PBEsol gives w-Al0.75Sc0.25N:Y with Y at 16.7% of cation sites ((0001) film, +1% biaxial strain, one Al28Sc12Y8N48 SQS, single-domain) (remark: not checked against measurements) a piezoelectric constant e33 of 3.06 C/m², a piezoelectric constant e31 of -0.78 C/m², a piezoelectric constant e15 of -0.23 C/m² and a piezoelectric constant e31,f of a clamped film of -3.21 C/m².
PBEsol predicts that wurtzite ZnO with Ge on 4.17% of the cation sites and compensating vacancies on 4.17% of the cation sites (stress-free, one quasi-random Zn44Ge2O48 cell, single domain) (remark: not checked against measurements; the gap is narrow, which makes responses unsure) has a piezoelectric constant e33 of 1.21 C/m², a piezoelectric constant e31 of -0.64 C/m², a piezoelectric constant e15 of -0.46 C/m² and a piezoelectric constant e31,f of a clamped film of -1.23 C/m².
r²SCAN gives wurtzite GaN with Zn on 25% of the cation sites and Ti on 25% of the cation sites (stress-free, one quasi-random Ga24Zn12Ti12N48 cell, single domain) (remark: not checked against measurements) a piezoelectric constant e33 of 0.96 C/m², a piezoelectric constant e31 of -0.35 C/m², a piezoelectric constant e15 of -0.18 C/m² and a piezoelectric constant e31,f of a clamped film of -0.73 C/m².
r²SCAN gives wurtzite AlN with Sc on 25% of the cation sites ((0001) film at -2% biaxial strain, one quasi-random Al36Sc12N48 cell, single domain) (remark: not checked against measurements) a piezoelectric constant e33 of 1.59 C/m², a piezoelectric constant e31 of -0.75 C/m², a piezoelectric constant e15 of -0.40 C/m² and a piezoelectric constant e31,f of a clamped film of -1.44 C/m².
HSE06 gives Zn/Ge co-substituted wurtzite AlN with cation-site fractions of 4.17% Zn and 4.17% Ge (0 GPa, Al44Zn2Ge2N48 quasirandom supercell, single configuration, one polar domain) (remark: not checked against measurements) a piezoelectric constant e33 of 1.46 C/m², a piezoelectric constant e31 of -0.58 C/m², a piezoelectric constant e15 of -0.32 C/m² and a piezoelectric constant e31,f of a clamped film of -0.99 C/m².
PBEsol gives w-Al0.75Sc0.25N:In with In at 16.7% of cation sites (0 GPa, Al28Sc12In8N48 quasirandom supercell, single configuration, one polar domain) (remark: not checked against measurements) a piezoelectric constant e33 of 1.97 C/m², a piezoelectric constant e31 of -0.68 C/m², a piezoelectric constant e15 of -0.32 C/m² and a piezoelectric constant e31,f of a clamped film of -1.71 C/m².
LDA gives wurtzite GaN with Li on 8.33% of the cation sites and P on 8.33% of the cation sites (stress-free, one quasi-random Ga40Li4P4N48 cell, single domain) (remark: not checked against measurements; functionals disagree widely) a piezoelectric constant e33 of 0.53 C/m².
r²SCAN+rVV10 gives polar orthorhombic (Pca21) HfO2 with La on 3.12% of the cation sites and Nb on 3.12% of the cation sites (no applied stress, random alloy modelled by one Hf30LaNbO64 SQS, single-domain, axis convention: 1 the longest axis, 3 parallel to P on the fluorite-referenced branch) (remark: not checked against measurements) a piezoelectric constant e33 of -1.51 C/m², a piezoelectric constant e31 of -1.82 C/m², a piezoelectric constant e32 of -1.50 C/m², a piezoelectric constant e15 of -0.25 C/m² and a piezoelectric constant e24 of 0.68 C/m².
r²SCAN predicts that o-ZrO2 (Pca2₁, polar) with 1.56% of O sites vacant and uncompensated (film orientation: (111), biaxial strain: +2%, cell: Zr32O63, single domain, long axis: 1, polarization direction (fluorite reference): 3) (remark: not checked against measurements) has a piezoelectric constant e33 of -1.74 C/m², a piezoelectric constant e31 of -2.84 C/m², a piezoelectric constant e32 of -2.20 C/m², a piezoelectric constant e15 of -0.43 C/m² and a piezoelectric constant e24 of 0.75 C/m².
PBEsol predicts that Mg/Ta co-substituted wurtzite AlN with cation-site fractions of 25% Mg and 12.5% Ta ((0001) film, +2% biaxial strain, one Al30Mg12Ta6N48 SQS, single-domain) (remark: not checked against measurements) has a piezoelectric constant e33 of 3.00 C/m², a piezoelectric constant e31 of -0.52 C/m², a piezoelectric constant e15 of -0.15 C/m² and a piezoelectric constant e31,f of a clamped film of -2.80 C/m².
r²SCAN+rVV10 predicts that Pca2₁ Hf0.25Zr0.75O2 with 12.5% Y on cation sites, compensated by vacancies on 3.12% of O sites (no applied stress, random alloy modelled by one Zr21Hf7Y4O62 SQS, single-domain, axis convention: 1 the longest axis, 3 parallel to P on the fluorite-referenced branch) (remark: not checked against measurements; a more distorted form of the stress-free polar phase is lower) has a piezoelectric constant e33 of -0.92 C/m², a piezoelectric constant e31 of 0.03 C/m², a piezoelectric constant e32 of -1.07 C/m², a piezoelectric constant e15 of 0.22 C/m² and a piezoelectric constant e24 of 0.78 C/m².
LDA gives w-Al0.67Sc0.33N:La with La at 12.5% of cation sites (0 GPa, Al26Sc16La6N48 quasirandom supercell, single configuration, one polar domain) (remark: not checked against measurements) a piezoelectric constant e33 of 2.46 C/m², a piezoelectric constant e31 of -0.77 C/m², a piezoelectric constant e15 of -0.44 C/m² and a piezoelectric constant e31,f of a clamped film of -2.32 C/m².
PBEsol gives polar orthorhombic (Pca21) Hf0.5Zr0.5O2 with In on 6.25% of the cation sites and Ta on 6.25% of the cation sites (stress-free, one quasi-random Hf14Zr14In2Ta2O64 cell, single domain, axis 1 the long one and 3 along the polarization as counted from fluorite) (remark: not checked against measurements) a piezoelectric constant e33 of -1.47 C/m², a piezoelectric constant e31 of -1.85 C/m², a piezoelectric constant e32 of -1.55 C/m², a piezoelectric constant e15 of -0.27 C/m² and a piezoelectric constant e24 of 0.71 C/m².
PBEsol predicts that carbon-doped HfO2 in the polar Pca2_1 phase, C on 3.12% of cation sites (no applied stress, random alloy modelled by one Hf31CO64 SQS, single-domain, axis convention: 1 the longest axis, 3 parallel to P on the fluorite-referenced branch) (remark: not checked against measurements) has a piezoelectric constant e33 of -1.02 C/m², a piezoelectric constant e31 of -1.40 C/m², a piezoelectric constant e32 of -1.25 C/m², a piezoelectric constant e15 of -0.22 C/m² and a piezoelectric constant e24 of 0.56 C/m².
r²SCAN predicts that Pca2_1 HfO2:(La,Al) with 3.12% La and 3.12% Al on the cation sublattice and 1.56% charge-compensating V_O on the O sublattice (no applied stress, random alloy modelled by one Hf30LaAlO63 SQS, single-domain, axis convention: 1 the longest axis, 3 parallel to P on the fluorite-referenced branch) (remark: not checked against measurements) has a piezoelectric constant e33 of -1.39 C/m², a piezoelectric constant e31 of -1.63 C/m², a piezoelectric constant e32 of -1.57 C/m², a piezoelectric constant e15 of -0.26 C/m² and a piezoelectric constant e24 of 0.50 C/m².
r²SCAN gives wurtzite Zn0.67Mg0.33O with uncompensated vacancies on 2.08% of the O sites (stress-free, one quasi-random Zn32Mg16O47 cell, single domain) (remark: not checked against measurements) a piezoelectric constant e33 of 1.34 C/m², a piezoelectric constant e31 of -0.60 C/m², a piezoelectric constant e15 of -0.42 C/m² and a piezoelectric constant e31,f of a clamped film of -1.29 C/m².
r²SCAN gives Pca2₁ ZrO2 with 3.12% Mg on cation sites, compensated by vacancies on 1.56% of O sites ((111) thin film under -3% epitaxial strain, equal biaxial, one Zr31MgO63 SQS supercell, single-domain, Cartesian 1 along the longest lattice vector of the polar cell, 3 along +P with fluorite as the zero of polarization) (remark: not checked against measurements) a piezoelectric constant e33 of -2.31 C/m², a piezoelectric constant e31 of -1.16 C/m², a piezoelectric constant e32 of -2.22 C/m², a piezoelectric constant e15 of -0.18 C/m² and a piezoelectric constant e24 of 0.80 C/m².
r²SCAN predicts that wurtzite-phase Al0.75Sc0.25N in which arsenic occupies 8.33% of the anion positions (0 GPa, Al36Sc12N44As4 quasirandom supercell, single configuration, one polar domain) (remark: not checked against measurements) has a piezoelectric constant e33 of 2.14 C/m², a piezoelectric constant e31 of -0.56 C/m², a piezoelectric constant e15 of -0.20 C/m² and a piezoelectric constant e31,f of a clamped film of -1.49 C/m².
r²SCAN+rVV10 predicts that Pca2₁ HfO2 with 6.25% Cd on cation sites, compensated by vacancies on 3.12% of O sites (no applied stress, random alloy modelled by one Hf30Cd2O62 SQS, single-domain, axis convention: 1 the longest axis, 3 parallel to P on the fluorite-referenced branch) (remark: not checked against measurements) has a piezoelectric constant e33 of -1.14 C/m², a piezoelectric constant e31 of -1.18 C/m², a piezoelectric constant e32 of -1.36 C/m², a piezoelectric constant e15 of -0.13 C/m² and a piezoelectric constant e24 of 0.52 C/m².
PBEsol predicts that w-AlN with 6.25% Hf and 2.08% compensating vacancies on the cation sublattice (0 GPa, Al44Hf3N48 quasirandom supercell, single configuration, one polar domain) (remark: not checked against measurements) has a piezoelectric constant e33 of 1.80 C/m², a piezoelectric constant e31 of -0.60 C/m², a piezoelectric constant e15 of -0.35 C/m² and a piezoelectric constant e31,f of a clamped film of -1.26 C/m².
HSE06 gives w-AlN:Er with Er at 50% of cation sites (0 GPa, Al24Er24N48 quasirandom supercell, single configuration, one polar domain) (remark: not checked against measurements) a piezoelectric constant e33 of 2.61 C/m², a piezoelectric constant e31 of -0.73 C/m², a piezoelectric constant e15 of -0.22 C/m² and a piezoelectric constant e31,f of a clamped film of -2.52 C/m².
LDA predicts that wurtzite-structure Ga0.75Sc0.25N with 6.25% anion-site occupancy by oxygen and 2.08% charge-compensating metal-site vacancies (0 GPa, Ga35Sc12N45O3 quasirandom supercell, single configuration, one polar domain) (remark: not checked against measurements) has a piezoelectric constant e33 of 1.60 C/m², a piezoelectric constant e31 of -0.63 C/m², a piezoelectric constant e15 of -0.30 C/m² and a piezoelectric constant e31,f of a clamped film of -1.40 C/m².
r²SCAN+rVV10 gives polar orthorhombic (Pca21) Hf0.5Zr0.5O2 with La on 3.12% of the cation sites, Ga on 3.12% of the cation sites and compensating vacancies on 1.56% of the O sites (stress-free, one quasi-random Hf15Zr15LaGaO63 cell, single domain, axis 1 the long one and 3 along the polarization as counted from fluorite) (remark: not checked against measurements) a piezoelectric constant e33 of -1.70 C/m², a piezoelectric constant e31 of -1.45 C/m², a piezoelectric constant e32 of -1.75 C/m², a piezoelectric constant e15 of -0.19 C/m² and a piezoelectric constant e24 of 0.53 C/m².
LDA gives polar orthorhombic (Pca21) ZrO2 with Gd on 6.25% of the cation sites and F on 3.12% of the anion sites (stress-free, one quasi-random Zr30Gd2O62F2 cell, single domain, axis 1 the long one and 3 along the polarization as counted from fluorite) (remark: not checked against measurements) a piezoelectric constant e33 of -1.67 C/m², a piezoelectric constant e31 of -1.10 C/m², a piezoelectric constant e32 of -1.56 C/m², a piezoelectric constant e15 of -0.15 C/m² and a piezoelectric constant e24 of 0.81 C/m².
r²SCAN+rVV10 predicts that hexagonal wurtzite Al0.75Sc0.25N having Be on 18.8% of its cation sites and compensating vacancies on 6.25% of its N sites (0 GPa, Al27Sc12Be9N45 quasirandom supercell, single configuration, one polar domain) (remark: not checked against measurements) has a piezoelectric constant e33 of 2.55 C/m², a piezoelectric constant e31 of -0.62 C/m², a piezoelectric constant e15 of -0.11 C/m² and a piezoelectric constant e31,f of a clamped film of -2.34 C/m².
LDA predicts that polar orthorhombic (Pca21) ZrO2 with Y on 6.25% of the cation sites and Ta on 6.25% of the cation sites ((001) thin film under -2% epitaxial strain, equal biaxial, one Zr28Y2Ta2O64 SQS supercell, single-domain, Cartesian 1 along the longest lattice vector of the polar cell, 3 along +P with fluorite as the zero of polarization) (remark: not checked against measurements) has a piezoelectric constant e33 of -1.22 C/m², a piezoelectric constant e31 of -0.62 C/m², a piezoelectric constant e32 of -1.78 C/m², a piezoelectric constant e15 of 0.02 C/m² and a piezoelectric constant e24 of 0.96 C/m².
r²SCAN+rVV10 predicts that Mg/Ta co-substituted wurtzite AlN with cation-site fractions of 16.7% Mg and 8.33% Ta ((0001) film, +2% biaxial strain, one Al36Mg8Ta4N48 SQS, single-domain) (remark: not checked against measurements) has a piezoelectric constant e33 of 2.38 C/m², a piezoelectric constant e31 of -0.47 C/m², a piezoelectric constant e15 of -0.15 C/m² and a piezoelectric constant e31,f of a clamped film of -1.64 C/m².
r²SCAN gives w-Al0.75Sc0.25N:B with B at 8.33% of cation sites ((0001) film, -1% biaxial strain, one Al32Sc12B4N48 SQS, single-domain) (remark: not checked against measurements) a piezoelectric constant e33 of 1.88 C/m², a piezoelectric constant e31 of -0.61 C/m², a piezoelectric constant e15 of -0.33 C/m² and a piezoelectric constant e31,f of a clamped film of -1.46 C/m².
HSE06 predicts that wurtzite AlN alloyed with Mg at 4.17% of the metal sites and O at 4.17% of the non-metal sites (0 GPa, Al46Mg2N46O2 quasirandom supercell, single configuration, one polar domain) (remark: not checked against measurements) has a piezoelectric constant e33 of 1.57 C/m², a piezoelectric constant e31 of -0.61 C/m², a piezoelectric constant e15 of -0.33 C/m² and a piezoelectric constant e31,f of a clamped film of -1.09 C/m².
HSE06 gives wurtzite-structure AlN alloyed with B at 8.33% cation-site occupancy, B atoms filling entire columns along c (Al44B4N48 supercell, zero stress, monodomain) (remark: not checked against measurements) a piezoelectric constant e33 of 1.53 C/m², a piezoelectric constant e31 of -0.57 C/m², a piezoelectric constant e15 of -0.26 C/m² and a piezoelectric constant e31,f of a clamped film of -1.03 C/m².
r²SCAN gives Pca2₁ Hf0.5Zr0.5O2 with 3.12% Mg on cation sites, compensated by vacancies on 1.56% of O sites ((111) thin film under 0% epitaxial strain, equal biaxial, one Zr16Hf15MgO63 SQS supercell, single-domain, Cartesian 1 along the longest lattice vector of the polar cell, 3 along +P with fluorite as the zero of polarization) (remark: not checked against measurements) a piezoelectric constant e33 of -1.23 C/m², a piezoelectric constant e31 of -1.75 C/m², a piezoelectric constant e32 of -1.59 C/m², a piezoelectric constant e15 of -0.29 C/m² and a piezoelectric constant e24 of 0.66 C/m².
r²SCAN+rVV10 gives polar o-HfO2 (Pca2_1) with a cation sublattice that is 12.5% V and 3.12% vacant, the vacancies compensating the V (no applied stress, random alloy modelled by one Hf27V4O64 SQS, single-domain, axis convention: 1 the longest axis, 3 parallel to P on the fluorite-referenced branch) (remark: not checked against measurements) a piezoelectric constant e33 of -1.53 C/m², a piezoelectric constant e31 of -2.10 C/m², a piezoelectric constant e32 of -1.42 C/m², a piezoelectric constant e15 of -0.41 C/m² and a piezoelectric constant e24 of 0.71 C/m².